DFT results

## β-Si3N4 (P6_3/m, #176), N-on-Si antisite defect (NSi), charge -2, spin 1/2, about C1 symmetry, nucleus: N with 1 N at 1.42 Å and 2 Si at 1.75 to 1.78 Å, 1.42 Å from the atom with the most spin
DFT-HSE06 results
isotropic ¹⁴N hfcc: 1.60 MHz
¹⁴N anisotropic hyperfine constant b (A∥ = a + 2b): 7.54 MHz
¹⁴N quadrupole coupling constant e²qQ/h: 4.14 MHz
asymmetry parameter of the electric-field-gradient (EFG) tensor: 0.80
integrated spin magnetization in the atom's Voronoi volume: 0.139 electrons
PAW-sphere s spin population of the atom: 0.002 electrons